Calculated properties

a K2CuCl5(312) slab (space group I4mm) was studied in r2SCAN+rVV10 (remark: may be polar), where its surface energy equals 0.27 J/m2. HfTaAlC (space group P-6m2) was studied in r2SCAN meta-GGA, where its ΔH_f equals -0.69 eV atom⁻¹. Within r2SCAN meta-GGA, Al(IO3)3 (space group P6_3) is found to have a ΔH_f of -0.86 eV atom⁻¹. MgAl2SiN4 (space group I-42m) (temperature: 300) was studied in Boltzmann equation in PBEsol, where its average lattice thermal conductivity at 300 K from the Boltzmann transport equation (PBEsol) equals 109.45 W m⁻¹ K⁻¹, its lowest directional κ_L at 300 K from the PBEsol phonon Boltzmann transport equation equals 105.15 W m⁻¹ K⁻¹, its κ_L,max/κ_L,min at 300 K from the PBEsol phonon BTE equals 1.06, its average phonon linewidth-to-frequency ratio at 300 K from the Boltzmann transport equation with PBEsol equals 0.25 % and its κ_C/(κ_P + κ_C) at T = 300 K (PBEsol phonon BTE) equals 0.20 %.